Computed values

Within r2SCAN+rVV10, RaPdH2 (P4/mbm) is found to have a crystallographic density D<sub>x</sub> of 8.05 g/cm3, an energy relative to competing phases of 10 meV atom⁻¹, a cohesive energy E<sub>c</sub> of 3.22 eV per atom and a DOS at the Fermi level of 0.05 per eV per atom.